Calculations on Cu3VTe2Se2 (space group Cmm2) with DFT (r2SCAN) yield a single-crystal elastic constant C11 of 78.2 GPa, a single-crystal elastic constant C12 of 22.2 GPa, a single-crystal elastic constant C13 of 21.3 GPa, a single-crystal elastic constant C22 of 63.4 GPa, a single-crystal elastic constant C23 of 20.1 GPa and a single-crystal elastic constant C33 of 67.4 GPa.
With r2SCAN and HSE06, we obtain for tetragonal C4 Co1 Hg1 N4 S4 (space group #82) a single-crystal elastic constant C16 of -0.7 GPa.
With r2SCAN+rVV10 and r2SCAN, we obtain for Al2BiAs (space group I-42d) a single-crystal elastic constant C11 of 91.6 GPa, a single-crystal elastic constant C12 of 44.2 GPa, a single-crystal elastic constant C13 of 45.4 GPa, a single-crystal elastic constant C33 of 90.2 GPa, a single-crystal elastic constant C44 of 45.0 GPa and a single-crystal elastic constant C66 of 43.8 GPa.
Calculations on orthorhombic F2 O4 V3 (space group #31) with PBEsol+U yield a single-crystal elastic constant C44 of 163 GPa, a single-crystal elastic constant C55 of 85.1 GPa and a single-crystal elastic constant C66 of 81.8 GPa.
Calculations on orthorhombic F3 O1 W1 (space group #19) with r2SCAN+U and HSE06 yield a single-crystal elastic constant C44 of 35.7 GPa, a single-crystal elastic constant C55 of 40.4 GPa and a single-crystal elastic constant C66 of 24.0 GPa.
Calculations on In₂Te₅(I) with r2SCAN+rVV10 and r2SCAN yield a single-crystal elastic constant C46 of -0.2 GPa.
Calculations on tetragonal Ag2 Ba1 F2 S2 Sr1 (space group #99) with DFT (r2SCAN) yield a single-crystal elastic constant C11 of 112 GPa, a single-crystal elastic constant C12 of 33.9 GPa, a single-crystal elastic constant C13 of 46.1 GPa, a single-crystal elastic constant C33 of 77.7 GPa, a single-crystal elastic constant C44 of 31.8 GPa and a single-crystal elastic constant C66 of 24.6 GPa.
Calculations on Mg2HgZnSe4 (space group I-42m) with r2SCAN+rVV10 and r2SCAN yield a single-crystal elastic constant C11 of 70.3 GPa, a single-crystal elastic constant C12 of 49.1 GPa, a single-crystal elastic constant C13 of 47.8 GPa, a single-crystal elastic constant C33 of 66.9 GPa, a single-crystal elastic constant C44 of 25.9 GPa and a single-crystal elastic constant C66 of 27.4 GPa.
Calculations on orthorhombic Cs1 S4 Si1 Tm1 (space group #19) with r2SCAN+rVV10 and r2SCAN yield a single-crystal elastic constant C11 of 64.0 GPa, a single-crystal elastic constant C12 of 16.8 GPa, a single-crystal elastic constant C13 of 10.7 GPa, a single-crystal elastic constant C22 of 80.7 GPa, a single-crystal elastic constant C23 of 11.7 GPa and a single-crystal elastic constant C33 of 52.7 GPa.
With DFT (r2SCAN), we obtain for monoclinic O2 Te1 (space group #5) a single-crystal elastic constant C11 of 32.0 GPa, a single-crystal elastic constant C12 of 23.3 GPa, a single-crystal elastic constant C13 of 19.5 GPa, a single-crystal elastic constant C22 of 33.4 GPa, a single-crystal elastic constant C23 of 11.5 GPa and a single-crystal elastic constant C33 of 124 GPa.
With DFT (r2SCAN), we obtain for ZnMo2O7 (space group P21) a single-crystal elastic constant C46 of 0.5 GPa.
Calculations on orthorhombic Cu3 Se2 Ta1 Te2 (space group #35) with r2SCAN+rVV10 and r2SCAN yield a single-crystal elastic constant C44 of 23.6 GPa, a single-crystal elastic constant C55 of 22.0 GPa and a single-crystal elastic constant C66 of 27.6 GPa.
Calculations on Lu(CH3ON)2(HCO2)3 (space group C2) with DFT (r2SCAN) yield a single-crystal elastic constant C46 of 0.9 GPa.
With r2SCAN+U and HSE06, we obtain for tetragonal F8 Mn2 Zr1 (space group #82) a single-crystal elastic constant C11 of 99.7 GPa, a single-crystal elastic constant C12 of 53.7 GPa, a single-crystal elastic constant C13 of 50.6 GPa, a single-crystal elastic constant C33 of 148 GPa, a single-crystal elastic constant C44 of 36.5 GPa and a single-crystal elastic constant C66 of 55.3 GPa.
With DFT (r2SCAN), we obtain for orthorhombic O1 S1 Sr1 Zn1 (space group #36) a single-crystal elastic constant C11 of 122 GPa, a single-crystal elastic constant C12 of 53.6 GPa, a single-crystal elastic constant C13 of 25.9 GPa, a single-crystal elastic constant C22 of 94.8 GPa, a single-crystal elastic constant C23 of 37.6 GPa and a single-crystal elastic constant C33 of 148 GPa.
With PBEsol+U, we obtain for tetragonal Eu1 Ge4 In2 Ir4 (space group #121) a single-crystal elastic constant C11 of 260 GPa, a single-crystal elastic constant C12 of 63.8 GPa, a single-crystal elastic constant C13 of 111 GPa, a single-crystal elastic constant C33 of 242 GPa, a single-crystal elastic constant C44 of 97.6 GPa and a single-crystal elastic constant C66 of 66.3 GPa.